Computed values

When InP3 in R-3m, rhombohedral is calculated with r2SCAN+rVV10, the theoretical density is 4.30 g cm⁻³, the formation energy ΔEcp relative to the most competing phases is 24 meV per atom, the crystal binding energy relative to isolated atoms is 3.47 eV atom⁻¹ and the density of states at the Fermi energy is 0.10 per eV per atom.

We ran r2SCAN+rVV10 on a (021) slab of P4Se4 in P2_1/c, monoclinic and found that its specific surface energy is 0.2 J m⁻².

When a (112) slab of LiIr4Al3 in I4/mmm, tetragonal is calculated with r2SCAN, the specific surface energy is 2.6 J m⁻².

We ran r2SCAN on Ba6IrO2 in C2/m (remark: the magnetic order is undecided) and found that its maximum on-site magnetic moment is 0.02 μ_B, its magnetization is 0.02 T and its magnitude of the spin polarization at the Fermi level is 26 %.

When AgIn3As2Te2 in P-4m2, tetragonal is calculated with r2SCAN+rVV10, the magnetic moment is 0.0 μB/atom.

When minrecordite CaZn(CO3)2 is calculated with r2SCAN+rVV10, the cell volume per atom is 11 Å³/atom.

We ran r2SCAN on AlB2-type LuSi2 and found that its theoretical VBM–CBM gap is 0.0 eV.

We ran r2SCAN on a (111) slab of NbZnAl2 in P4/mmm, tetragonal and found that its work function Φ is 4.6 eV.

When a (001) slab of Ag7SeS3 in Cm, monoclinic is calculated with r2SCAN, the specific surface energy is 0.3 J m⁻².

When NaTi2SbO6 in P4mm, tetragonal is calculated with r2SCAN, the modulus of rigidity (G) is 38 GPa and the Young's modulus is 95 GPa.

We ran band alignment in G0W0 (on r2SCAN's bands) on a (112) slab of Ag2BeSiS4 in I-4, tetragonal (remark: from the mean of two faces 0.5 eV apart; a learned potential puts a cut that couldn't be used 0.10 J/m² lower) and found that its G0W0 ionization potential is 7.23 eV and its electron affinity χ at the G_0W_0 level is 3.62 eV.

When Hf4Zn2O in C2/m, monoclinic is calculated with r2SCAN, the formation enthalpy is -0.9 eV atom⁻¹.

We ran r2SCAN on a (0001) slab of rhombohedral Al4C3 and found that its specific surface energy is 1.2 J m⁻².

When ZrWO4 in I4_1/amd, tetragonal is calculated with r2SCAN+rVV10, the K0 is 288 GPa.

We ran SCAN on Sc2O3 in R-3c, rhombohedral and found that its formation enthalpy is -3.9 eV atom⁻¹. When Sc2O3 (Ia-3) is measured, the formation enthalpy is -1906.7 kJ/mol (298 K).

We ran r2SCAN on ScPdSn in Pnma, orthorhombic and found that its cell volume per atom is 20 Å³/atom.

When interstitial Co in BeZnSi2P4 in I-4 is calculated with the study of a defect in HSE06 (with r2SCAN's lattice and size correction), the donor level below the CBM (HSE06) is 0.76 eV and the deepest defect level from the nearest band edge (HSE06) is 0.76 eV.

We ran HSE06 on AgSbSe in Pnma, orthorhombic and found that its Nv*K* for holes (HSE06) is 0.8, its minimum effective mass of holes over all directions at the HSE06 level is 0.26 m_0, its maximum effective mass of holes over all directions with the HSE06 hybrid functional is 0.67 m_0, its minimum same-k energy spacing between the topmost valence band and the next near the valence band maximum in HSE06 is 0.11 eV, its assured HSE06 complexity factor for holes is 0.8 and its assured hole density-of-states effective mass (HSE06) is 0.29 m_0.

We ran r2SCAN on the (211) surface of BaHg in Pm-3m and found that its work function Φ is 2.4 eV.

When Ba24TiV7O40 in I-4m2 is calculated with r2SCAN+U, the formation enthalpy is -3.0 eV atom⁻¹.

We ran r2SCAN on a (10-13) slab of ScZr2N3 in P-3m1, trigonal and found that its work function Φ is 2.3 eV.

When Mn5Co6Ge in Immm is calculated with r2SCAN, the K0 is 207 GPa.

When BaSr2Y2Cu2PtO10 in Cm, monoclinic is calculated with HSE06, the theoretical direct band gap is 3.67 eV.

We ran r2SCAN on a (001) slab of Zn17RhW18N36 in C2/m, monoclinic (remark: perhaps lowered by a distortion) and found that its specific surface energy is 1.8 J m⁻².